DFT results

Cu2GeTe3 (010) on top of RuP2 (101)
functional: r2SCAN+rVV10
minimum interfacial distance: 2.25 Å
interface dipole potential step ΔV: -0.40 eV

TaNi3 (100) on top of ZnV2O6 (001)
functional: r2SCAN+rVV10
minimum interfacial distance: 1.98 Å
interface dipole potential step ΔV: 0.21 eV

NiAs (10-10) on top of Sr2NBr (10-14)
functional: r2SCAN+rVV10
minimum interfacial distance: 1.88 Å
interface dipole potential step ΔV: 2.18 eV

Fm-3m Al(100) on P42/nmc HfO2(001)
functional: r2SCAN+rVV10
minimum interfacial distance: 1.82 Å
interface dipole potential step ΔV: 0.24 eV

Fm-3m HfN(100) on P-62m SrAs(10-10)
functional: r2SCAN+rVV10
minimum interfacial distance: 2.75 Å
interface dipole potential step ΔV: -0.43 eV

ZrGe (110) on top of MgSiAs2 (110)
functional: r2SCAN+rVV10
minimum interfacial distance: 2.44 Å
interface dipole potential step ΔV: -0.69 eV

Ta (100) on top of NaBr (100)
functional: r2SCAN+rVV10
minimum interfacial distance: 2.92 Å
interface dipole potential step ΔV: 1.55 eV

Mg (0001) on top of SrTa4O11 (10-12)
functional: r2SCAN+rVV10
minimum interfacial distance: 1.97 Å
interface dipole potential step ΔV: -0.21 eV

HfSi2 (021) on top of AlAs (110)
functional: r2SCAN+rVV10
minimum interfacial distance: 2.30 Å
interface dipole potential step ΔV: 0.64 eV

NiSi (111) on top of SnSe (100) (Pnma)
functional: r2SCAN+rVV10
minimum interfacial distance: 2.37 Å
interface dipole potential step ΔV: 0.52 eV

PtCoO2 (0001) on top of Sc2S3 (001)
functional: r2SCAN+rVV10
minimum interfacial distance: 2.24 Å
interface dipole potential step ΔV: 0.77 eV

TiO2 (100) (P42/mnm) on top of BiAlO3 (11-20)
functional: r2SCAN+rVV10
minimum interfacial distance: 1.87 Å

TiSi2 (001) (Cmcm) on top of TaBO4 (110)
functional: r2SCAN+rVV10
minimum interfacial distance: 1.75 Å
interface dipole potential step ΔV: -0.74 eV

Th (100) on top of LiC (011)
functional: r2SCAN+rVV10
minimum interfacial distance: 2.58 Å
interface dipole potential step ΔV: 1.05 eV

Hf (10-10) on top of cubic BN (110)
functional: r2SCAN+rVV10
minimum interfacial distance: 2.10 Å
interface dipole potential step ΔV: -1.10 eV

SrMg (100) on top of BaAgSb (10-10)
functional: r2SCAN+rVV10
minimum interfacial distance: 2.77 Å
interface dipole potential step ΔV: -0.14 eV